Within RPBE-D3//r²SCAN+rVV10, ZrCl4 on dried a-SiO2, free OH density 1.4 × 10¹⁴ cm⁻², with strained, exposed Si (coverage 0.69 per nm², reacted: split into ZrCl3 (on O) and Cl (on Si), 1 Zr-Cl bond opened) (remark: the same calculation in r2SCAN+rVV10 missed its lab check; one small patch, and a learned potential made the glass; the surface is metastable, as it has a lower form; other products may be lower) is found to have a reactive adsorption energy from the gas (negative if exothermic) of -2.72 eV.
Within hybrid DFT (HSE06), a molybdenum-on-hafnium substitution in m-HfO2 (net spin 1 μB at charge +1 and 2 μB at charge 0) (remark: the host also self-traps holes; such values missed their lab check) is found to have an emission width at 0 K (hole capture at charge 0) of 0.52 eV.
S on Si's site next to interstitial N in diamond cubic Si [Fd-3m] (charge +1, Cs symmetry, local vibrational mode: the 3rd highest of 3, mostly of atoms other than the defect's N and S) was studied in DFT (r2SCAN), where its harmonic wavenumber equals 603 cm-1, its harmonic wavenumber (64-site cell, one k-point) equals 605 cm-1, its harmonic wavenumber (¹⁵N in place of ¹⁴N at the defect's N) equals 601 cm-1 and its harmonic wavenumber (³⁰Si in place of ²⁸Si at a Si 1.76 Å from the defect's N) equals 592 cm-1.
Within rev-vdW-DF2 on r²SCAN+rVV10 geometries, the reaction As-Se + H2O → As-OH + H-Se of one molecule with one As-Se bond in vitreous As2Se3 (mean over 3 typical bonds) (remark: the same calculation in r2SCAN+rVV10 missed its lab check on reaction energies; a learned potential made the glass; at some sites the attacked bond doesn't fully break) is found to have a reaction energy (from the free gas and the empty glass, negative if favourable) of 0.74 eV.
A tin-on-zinc substitution paired with a gallium-on-zinc substitution in ZnO (charge +1, atom: Sn with 4 O at 2.12 to 2.47 Å, part of the defect) was studied in PBEsol ΔSCF on r²SCAN geometries (remark: such values missed their lab check, which had only other elements), where its core-level Sn 3d binding-energy shift (relative to Sn on Zn's site at charge +2) equals -1.64 eV.
gaseous RhMeCl2 (name: dichloro(methyl)rhodium) was studied in r²SCAN-D4//ωB97X-D3(BJ) (remark: a ground state's spin is unsure), where its electronic energy of the singlet relative to the triplet equals 0.26 eV.
Within r²SCAN+rVV10 on rescaled PBEsol geometries, a (320) slab of AlRu [Pm-3m] (unreconstructed, vicinal to (110), lowest-energy edge termination in PBEsol at midway chemical potentials, whose least coordinated atom is Al with 8 neighbours, with 0.5 more Al atoms per period than the crystal and its terraces would have) (remark: not checked against measurements) is found to have a surface energy (chemical potentials midway between the pure elements' limits) of 2.50 J/m2.
Within ωB97X-D3(BJ), gaseous TaCl4(OMe) (name: tetrachloro(methoxo)tantalum) is found to have a shortest Ta-Cl distance (center to ligand) of 2.281 Å, a longest Ta-Cl distance (center to ligand) of 2.335 Å, a Ta-O distance of 1.844 Å, a smallest Cl-Ta-Cl angle of 87 degrees, a largest Cl-Ta-Cl angle of 122 degrees and a smallest Cl-Ta-O angle of 86 degrees.
A nitrogen-site vacancy paired with silicon on the nitrogen site in β-Si3N4 (charge +1, spin 1/2, on the N site with 3 Si at a mean 1.73 Å and the N site with 3 Si at a mean 1.74 Å, about C1 symmetry, nucleus: Si with 3 N at 1.73 to 1.74 Å, 3.02 Å from the atom with the most spin) was studied in hybrid DFT (HSE06) (remark: the isotropic part lacks core polarization), where its isotropic ²⁹Si hyperfine coupling a equals -302 MHz and its axial ²⁹Si hyperfine coupling b (A∥ = a + 2b) equals -24.3 MHz.
A Ga atom (neighbours O at 1.83, 1.91 and 2.01 Å; nearest metal Ga at 2.72 Å; 1.63 Å from the defect) with the most spin in its sphere at an O vacancy (charge +1; the missing O was bonded to 2 Ga and 1 Zn; nearest metals Ga at 1.6 Å, Ga at 1.8 Å, Zn at 2.5 Å, Ga at 3.0 Å and Zn at 3.3 Å) in amorphous Ga-Zn-O with Ga:Zn = 1:1 was studied in HSE06 on r²SCAN geometries (remark: not checked against measurements; a learned potential made the glass; this method's Ga and In couplings were 30 to 70% too small in two measured radicals; the isotropic part lacks core polarization; this form is never the stable one in HSE06), where its isotropic ⁶⁹Ga hyperfine coupling equals 2191 MHz, its principal ⁶⁹Ga hyperfine value (smallest in size) equals 2127 MHz, its principal ⁶⁹Ga hyperfine value (middle in size) equals 2129 MHz and its principal ⁶⁹Ga hyperfine value (largest in size) equals 2317 MHz.
Within RPBE//rev-vdW-DF2, CNC(CH3)(O)NC* → CH3C(O)NC* + CN* on Ni(111) (remark: not checked against measurements) is found to have a reaction energy (each species adsorbed separately) of -0.84 eV.
An O atom (bonded to 2 In, 1 Ga and 1 Zn; 3.98 Å from the defect) at interstitial H (charge +1; as a hydroxyl; nearest metals Zn at 2.4 Å, Zn at 2.5 Å, In at 2.7 Å, Ga at 2.7 Å and Zn at 2.8 Å) in amorphous InGaZnO4 (cooled at 3 K/ps) was studied in DFT (r2SCAN) (remark: not checked against measurements; a learned potential made the glass; includes a lasting rearrangement of the glass; without the cell's charged background, about 0.2 eV higher per unit of positive charge; with the core hole its sign may differ), where its initial-state O 1s binding-energy shift (relative to its element's mean in the defect-free film) equals 0.63 eV and its initial-state O 1s binding-energy shift (relative to the same atom without the defect) equals 0.41 eV.
Within optB88-vdW//rev-vdW-DF2, AlCl overlayer on Mo(110) (1.12 nm² cell) (remark: not checked against measurements) is found to have a mean adsorption energy per adsorbate (negative if bound) (0.9 per nm²) of -2.66 eV, a mean adsorption energy per adsorbate (negative if bound) (7.1 per nm²) of -2.90 eV, a mean adsorption energy per adsorbate (negative if bound) (8.9 per nm²) of -2.90 eV, a mean adsorption energy per adsorbate (negative if bound) (10.7 per nm²) of -2.76 eV, a mean adsorption energy per adsorbate (negative if bound) (11.6 per nm²) of -2.48 eV and a mean adsorption energy per adsorbate (negative if bound) (12.5 per nm²) of -2.27 eV.
Selenium occupying the silicon site at a fault with the (4,1) stacking sequence on the (0001) plane of SiC [P63mc] (4H polytype, Zhdanov numbers counted towards the Si face, charge 0) was studied in r²SCAN (VASP) (remark: not checked against measurements; a lower structure may be missing), where its segregation energy (on the site nearest the fault plane, negative if bound, from the bulk's cubic site) equals 0.073 eV and its segregation energy (on the lowest site near the fault, negative if bound, from the bulk's cubic site) equals -0.007 eV.
Within r²SCAN-D4//ωB97X-D3(BJ), the gas-phase dissociation ZnH(iPr) → ZnH + iPr (remark: not checked against measurements) is found to have a bond dissociation energy at 0 K of 2.39 eV.
Within optB88-vdW//rev-vdW-DF2, MoAl3 [C2/m] is found to have a harmonic enthalpy of formation at 298 K of -0.313 eV/atom.